{"formula": "Ni2SiO4", "sg": "Fd-3m", "xc": "r2SCAN+U", "B0 [GPa]": 224, "measured": "bulk modulus 214 GPa (spinel, powder, static compression XRD)"}
{"formula": "wurtzite-derived cadmium germanium nitride", "xc": "r2SCAN meta-GGA", "B0 [GPa]": 163}